Calculated properties

Crystal	System	Method	Remark	Result
one N atom replacing one O atom in amorphous In-Ga oxide (In:Ga atomic ratio 1:1)	at an O site with original bond lengths of 1.84 and 1.86 Å (Ga–O) and 2.08 Å (In–O)	HSE06	a learned potential made the glass; not checked against measurements, and a related check on crystals missed; a single hole may be bound too weakly; one site in one model	trap depth E$_{c}$ − E$_{t}$ (+/0) 0.41 eV; trap depth E$_{c}$ − E$_{t}$ (0/−) 0.44 eV; trap level E$_{t}$ − E$_{v}$ (+/0) 2.22 eV; trap level E$_{t}$ − E$_{v}$ (0/−) 2.19 eV
Cl on O's site in amorphous In-Ga-Zn oxide (In:Ga:Zn = 1:3:6)	at an O site originally bonded to Zn at 1.93 Å, Zn at 1.98 Å, Zn at 2.00 Å, Zn at 2.11 Å	HISS	a learned potential made the glass; not checked against measurements; one site in one model	trap depth E$_{c}$ − E$_{t}$ (+/−) -0.75 eV
V_O in a-InGaZnO$_{4}$ (cooling rate 270 K/ps)	N = 168 atoms, sample 5	HSE06 (relaxed in HSE06)	a learned potential made the glass; not checked against measurements; the RPA puts such levels lower in energy; corrected for the glass's own relaxation	(+2/0) charge transition level below the conduction band minimum, between the most stable site of each charge state 0.25 eV
substitutional nitrogen impurity (N_O) in amorphous In-Ga-Zn-O of composition In:Ga:Zn = 2:1:3	on a fourfold-coordinated O site with Zn (1.98, 2.08 Å) and In (2.17, 2.22 Å) neighbors in the defect-free host	DD-PBE0	a learned potential made the glass; not checked against measurements, and a related check on crystals missed; a single hole may be bound too weakly; one site in one model	trap depth E$_{c}$ − E$_{t}$ (+/0) 1.28 eV; trap depth E$_{c}$ − E$_{t}$ (0/−) 1.05 eV; trap level E$_{t}$ − E$_{v}$ (+/0) 1.75 eV; trap level E$_{t}$ − E$_{v}$ (0/−) 1.98 eV
substitutional fluorine impurity (F_O) in amorphous In-Ga-Zn-O of composition In:Ga:Zn = 4:2:3	at the position of a host O atom formerly bound to In (2.05 Å), In (2.10 Å) and In (2.11 Å)	HISS	a learned potential made the glass; not checked against measurements; one site in one model	trap depth E$_{c}$ − E$_{t}$ (+/−) -0.36 eV
one N atom replacing one O atom in amorphous Ga-Zn oxide (Ga:Zn atomic ratio 2:1)	at an O site with original bond lengths of 1.84 and 1.88 Å (Ga–O) and 1.96 Å (Zn–O)	HSE06	a learned potential made the glass; not checked against measurements, and a related check on crystals missed; the RPA puts such levels lower in energy; one site in one model	trap depth E$_{c}$ − E$_{t}$ (+/−) 1.64 eV
interstitial O$_{2}$ molecule in a-InGaZnO of composition In:Ga:Zn = 3:1:2	next to a cavity, relaxed structure at charge 0: triplet O$_{2}$ bound to Zn through one O at 2.45 Å, second O not metal-bound	HISS	a learned potential made the glass; not checked against measurements, and a related check on crystals missed; one site in one model	trap depth E$_{c}$ − E$_{t}$ (0/2−) 0.79 eV
O-vacancy defect in an a-Ga-Zn-O film composition of Ga:Zn = 1:1 (atomic)	N = 162 atoms, sample 1	HSE06	a learned potential made the glass; not checked against measurements; the RPA puts such levels lower in energy	(+2/0) charge transition level below the conduction band minimum, between the most stable site of each charge state 0.05 eV
substitutional fluorine impurity (F_O) in amorphous In-Ga-Zn-O of composition In:Ga:Zn = 1:3:2	at an O site with original bond lengths of 1.86 and 1.89 Å (Ga–O) and 2.19 Å (In–O)	DD-PBE0	a learned potential made the glass; not checked against measurements; one site in one model; includes a lasting rearrangement of the glass	trap depth E$_{c}$ − E$_{t}$ (+/−) 0.24 eV
O interstitial in 5:1:6 (In:Ga:Zn) amorphous In-Ga-Zn oxide	at a site where it rests at charge 0 as a peroxide ion, with O bonded to In at 2.17 Å, Zn at 2.21 Å, In at 2.55 Å, and O bonded to In at 2.13 Å, In at 2.38 Å, In at 2.41 Å	r²SCAN	a learned potential made the glass; not checked against measurements, and a related check on crystals missed; a single hole may be bound too weakly; one site in one model; in a larger cell the conduction band may take its electrons	trap depth E$_{c}$ − E$_{t}$ (−/2−) 0.36 eV; trap level E$_{t}$ − E$_{v}$ (−/2−) 0.61 eV
an O vacancy in amorphous Ga2O3	180-atom sample no. 7	HISS	a learned potential made the glass; not checked against measurements; corrected for the glass's own relaxation	(+2/0) charge transition level below the conduction band minimum, between the most stable site of each charge state 0.52 eV
one N atom replacing one O atom in amorphous In-Zn oxide (In:Zn atomic ratio 1:3)	site: O, original coordination: 4 Zn (1.92, 1.96, 1.99, 2.02 Å)	DD-PBE0	a learned potential made the glass; not checked against measurements, and a related check on crystals missed; a single hole may be bound too weakly; one site in one model	trap depth E$_{c}$ − E$_{t}$ (+/0) 0.40 eV; trap depth E$_{c}$ − E$_{t}$ (0/−) 0.60 eV; trap level E$_{t}$ − E$_{v}$ (+/0) 2.38 eV; trap level E$_{t}$ − E$_{v}$ (0/−) 2.18 eV
Na adatom on free-standing monolayer h-BN	-	dielectric-dependent range-separated hybrid r2SCAN	the conduction band edge is a weakly bound state; such values missed their lab check	trap depth E$_{c}$ − E$_{t}$ (+/0) 3.68 eV
self-trapped holes (a peroxide at charge +2) in amorphous In-Ga-Zn oxide (In:Ga:Zn = 2:1:2)	on atoms within a few Å of an O site at the top of the valence band, originally bonded to Zn at 1.91 Å, Zn at 1.95 Å, In at 2.04 Å, Zn at 2.22 Å	r²SCAN	a learned potential made the glass; not checked against measurements, and a related check on crystals missed; one site in one model; the holes would rather be in the valence band	trap depth E$_{c}$ − E$_{t}$ (2+/0) 1.52 eV; trap level E$_{t}$ − E$_{v}$ (2+/0) -0.25 eV
substitutional nitrogen impurity (N_O) in amorphous In-Ga-Zn-O of composition In:Ga:Zn = 4:1:1	nearest neighbors of the original O atom: Ga (1.98 Å), Zn (2.05 Å), In (2.11 Å), In (2.21 Å)	HSE06 (relaxed in HSE06)	a learned potential made the glass; not checked against measurements, and a related check on crystals missed; one site in one model; may include the glass's own relaxation	trap depth E$_{c}$ − E$_{t}$ (0/−) 1.03 eV; trap level E$_{t}$ − E$_{v}$ (0/−) 1.32 eV
one N atom replacing one O atom in amorphous In-Zn oxide (In:Zn atomic ratio 5:1)	at the position of a host O atom formerly bound to In (2.04 Å), In (2.07 Å) and In (2.11 Å)	HSE06 (relaxed in HSE06)	a learned potential made the glass; not checked against measurements, and a related check on crystals missed; the RPA puts such levels lower in energy; one site in one model	trap depth E$_{c}$ − E$_{t}$ (+/−) -0.08 eV